Calculated properties

Sc2Te (I4/mmm, no. 139) was studied in SOGGA, where its electronic DOS in a window of about ±0.4 eV centered on the Fermi energy equals 0.940 states/eV per atom. A silver dopant on a magnesium site (Ag_Mg) in ZnCdMgO3 (C2/m, no. 12) (1 of 6 replaced) was studied in r2SCAN, where its net spin magnetization integrated over the cell equals 1 μB and its maximum site-projected spin moment equals 0.429 μB. Within SevenNet-0 (machine-learned potential), a neutral Pd vacancy (site 3 of 3) in MnPd5 (Amm2) (36-atom cell, Pd-rich) is found to have an E_form of 1.01 eV. ordered Sr0.5Ca1.5Zn (P4mm, no. 99) was studied in HSE06, where its electronic DOS in a window of about ±0.2 eV centered on the Fermi energy equals 0.685 states/eV per atom. ordered Cd0.2Zn0.8O (I-4, no. 82) was studied in HSE03, where its calculated band gap equals 1.76 eV. AlZn2AgS4 (I-42m, no. 121) was studied in r2SCAN, where its cell volume per atom equals 20.3 A^3/atom. the (010) ordered Hg0.25Zn0.75S0.25Te0.75 surface (Amm2, no. 38) (21.2 Å thick film) was studied in Stillinger-Weber (force field), where its surface energy γ equals 0.58 J m-2. the (110) InZnZr4 surface (C2/m, no. 12) (10.9 Å thick film) was studied in r2SCAN, where its work function Φ equals 3.76 eV. A thin (001)-oriented layer of Ni6Fe5Ge (with a thickness of about 10 Å, orientation given in the ordered crystal's own axes) was studied in GAM, where its work function Φ equals 4.32 eV. the (110) RbCs2AsF6 surface (Fm-3m, no. 225) (13.3 Å thick film) was studied in LDA, where its E_vac − E_CBM equals 1.47 eV. Within PBEsol, the (110) surface of Sc4ZrRh5 (P4/mmm) (9.0 Å film) is found to have a work function Φ of 4.08 eV. Within TM, the (100) Al2Au2Y surface (I4/mmm, no. 139) (4.1 Å thick film) is found to have a work function Φ of 4.48 eV.